DFT results

HSE06 predicts that BeZn4S3Te2 [R3m] (+2% biaxial strain in the (10-10) plane) has a calculated direct band gap of 1.127 eV, a strain energy E_s of 6.217 meV atom⁻¹ and a mean in-plane stress σ_∥ (positive = tensile) of 2.207 GPa.
r²SCAN0 gives SnGe2Si5 [No. 111] (+2% axial strain in the [001] direction) a calculated direct band gap of 1.450 eV.
DD-r²SCANH gives Zn7S3Te4 [No. 44] a calculated direct band gap of 1.743 eV.
DD-r²SCANH gives Mg2Cd3SeTe4 [No. 160] (biaxially strained by +2.4% in the (10-10) plane, cell otherwise fixed) a calculated direct band gap of 1.569 eV.